Calculated properties

compound & space group & method & remark & result \\
\hline
MgTiIrRh & F-43m & SevenNet-l3i5 (machine-learned potential) & - & elastic constant C11 203.7 GPa; elastic constant C12 166.7 GPa; elastic constant C44 -111.4 GPa \\
NaPd3B & P6/mmm & PET-OMAD-S (machine-learned potential) & - & elastic constant C11 203.9 GPa; elastic constant C12 95.95 GPa; elastic constant C13 56.72 GPa; elastic constant C33 304.1 GPa; elastic constant C44 -16.81 GPa \\
TaRh2In & Fm-3m & PBEsol & doubtful: the cell is unstable against strain in DFT & elastic constant C11 150.6 GPa; elastic constant C12 257.2 GPa; elastic constant C44 69.66 GPa \\
LaEr2In3 & P4/mmm & PET-OMat-S (machine-learned potential) & - & elastic constant C11 53.46 GPa; elastic constant C12 57.43 GPa; elastic constant C13 50.57 GPa; elastic constant C33 66.98 GPa; elastic constant C44 43.10 GPa \\
ScAgCuSi & F-43m & PET-MAD-S 1.6 (machine-learned potential) & - & elastic constant C11 104.3 GPa; elastic constant C12 105.3 GPa; elastic constant C44 7.36 GPa \\
Ba3Sc3Ge2SbO14 & P321 & PBEsol & doubtful: the cell is unstable against strain in DFT & elastic constant C11 29.40 GPa; elastic constant C12 153.3 GPa; elastic constant C13 54.00 GPa; elastic constant C33 157.0 GPa; elastic constant C44 -23.99 GPa \\
V3Te & Pm-3m & MACE-MPA-0 (machine-learned potential) & - & elastic constant C11 125.5 GPa; elastic constant C12 159.4 GPa; elastic constant C44 58.10 GPa \\
Rb2GaAlO4 & I-4 & PET-MAD-S 1.6 (machine-learned potential) & - & elastic constant C11 150.2 GPa; elastic constant C12 39.30 GPa; elastic constant C13 60.17 GPa; elastic constant C33 80.13 GPa; elastic constant C44 -0.62 GPa \\
NaBrF2 & P63/mmc & PET-MAD-S 1.6 (machine-learned potential) & doubtful: the cell is unstable against strain in DFT & elastic constant C11 39.25 GPa; elastic constant C12 13.86 GPa; elastic constant C13 22.98 GPa; elastic constant C33 82.42 GPa; elastic constant C44 -9.33 GPa \\
ZrPtNiZn & I-4m2 & PET-OMat-S (machine-learned potential) & - & elastic constant C11 155.1 GPa; elastic constant C12 155.6 GPa; elastic constant C44 21.89 GPa \\
TaRuRhGa & F-43m & PET-OMat-S (machine-learned potential) & - & elastic constant C11 114.6 GPa; elastic constant C12 267.4 GPa; elastic constant C44 83.56 GPa \\
ZnV2Ga4 & I4/mmm & PBEsol & doubtful: the cell is unstable against strain in DFT & elastic constant C11 86.97 GPa; elastic constant C12 157.4 GPa; elastic constant C13 72.78 GPa; elastic constant C33 220.2 GPa; elastic constant C44 63.28 GPa \\
NaRhSe2 & R3m & PET-MAD-S 1.6+D3(BJ) (machine-learned potential) & doubtful: the cell is unstable against strain in DFT & elastic constant C11 112.6 GPa; elastic constant C12 44.97 GPa; elastic constant C13 33.50 GPa; elastic constant C33 110.2 GPa; elastic constant C44 -27.20 GPa \\
KHCl2 & R-3m & BEEF-vdW & - & elastic constant C11 13.10 GPa; elastic constant C12 8.88 GPa; elastic constant C13 11.31 GPa; elastic constant C33 27.38 GPa; elastic constant C44 -0.14 GPa \\
Mg2Ti2Pd & I4/mmm & HSE06 & doubtful: the k-mesh, or the interpolation on it, may be too coarse & elastic constant C11 99.02 GPa; elastic constant C12 101.8 GPa \\
Mg4SnC2Sb & P-6m2 & PET-OMAD-S (machine-learned potential) & - & elastic constant C11 72.34 GPa; elastic constant C12 75.81 GPa; elastic constant C13 21.04 GPa; elastic constant C33 108.3 GPa; elastic constant C44 6.18 GPa \\